Within HSE06, Ga(Al) in alpha-aluminum oxide (charge -1, spin 1/2, about C3 symmetry, nucleus: Al with 6 O at 1.85 to 1.99 Å, 3.37 Å from the atom with the most spin, mean of 3 alike) (remark: this charge is never the stable one; the isotropic part lacks core polarization) is found to have an isotropic ²⁷Al hyperfine coupling a of 6.00 MHz and an axial ²⁷Al hyperfine coupling b (A∥ = a + 2b) of 0.54 MHz.